At the DD-r²SCAN level, a vanadium-on-Si substitution in 3C-silicon carbide (F-43m) (net magnetization 1 μB (q = 0), 2 μB (q = -1)) (remark: such values missed their lab check) shows an emission FWHM at 0 K for hole capture in charge state -1 of 0.42 eV. At the HISS level, N on B's site in h-BN (P63/mmc) (net spin 0 μB at charge +2 and 1 μB at charge +1) (remark: such values missed their lab check) shows a PL FWHM (0 K, electron capture, initial charge +2) of 0.66 eV. At the r2SCAN level, Sb_Ga in zinc blende gallium arsenide (F-43m) (net magnetization 0 μB (q = +2), 1 μB (q = +1)) (remark: such values missed their lab check) shows a PL FWHM (0 K, electron capture, initial charge +2) of 0.13 eV and an emission FWHM at 0 K for hole capture in charge state +1 of 0.13 eV. At the DD-r²SCAN level, Sb_Y in cubic yttrium oxide (6-coordinate Y site, mean Y–O bond length 2.28 Å, spin-only moments 0 μB (charge +2) and 1 μB (charge +1)) (remark: one charge is never the lowest (negative U); the host also self-traps holes; such values missed their lab check) shows an emission FWHM at 0 K for hole capture in charge state +1 of 0.73 eV.